Computed values

monoclinic Ga₂Al₃As₂Sb₂P (Cm, No. 8)
functional: PET-OMAD-S (machine-learned potential)
Hill shear modulus: 32.22 GPa
Hill Young's modulus EH: 81.99 GPa
highest zone-center phonon frequency of the computed cell: 411.4 cm-1
ΔE_mix vs. Cm Ga₂Al₃As₂Sb₃ and Cm Ga₂Al₃As₂P₃: 20.48 meV per atom